DFT results

| Formula | System | Functional | Lowest of the three vibrational frequencies of C (host atoms fixed) [cm⁻¹] | Middle of the three vibrational frequencies of C (host atoms fixed) [cm⁻¹] | Highest of the three C normal-mode frequencies in a rigid host [cm⁻¹] |
|---|---|---|---|---|---|
| atomic C on the Si-terminated tetragonal WSi2(112) surface | carbon in the energetically favored site, area density 1.2 nm⁻² | rev-vdW-DF2 | 443 | 521 | 807 |